DFT results

Formula & Symmetry & System & Method & Result \\
\hline
H$_4$GeNCl$_3$ & R3 & under 0.5 GPa pressure & LDA & volume 15.3 A^3/atom \\
MgScZr$_2$C & P4/mmm & - & PBEsol & compression modulus 113 GPa \\